Calculations on a neutral Ge vacancy (4-fold site) in Ca2AgZn4Ge3 (space group P-4m2) (30-atom cell, from the pure elements) with DFT-r2SCAN (remark: doubtful: it includes the strain energy of another functional's geometry) yield an energy of formation of 2.1 eV. With DFT (LDA), we obtain for the neutral V_{F} defect in trigonal sodium hexafluorotitanate (space group P-31m, #162) (27 atoms/cell) a M_tot per cell of 1 Bohr magnetons and a largest on-site spin moment of 0.504 Bohr magnetons.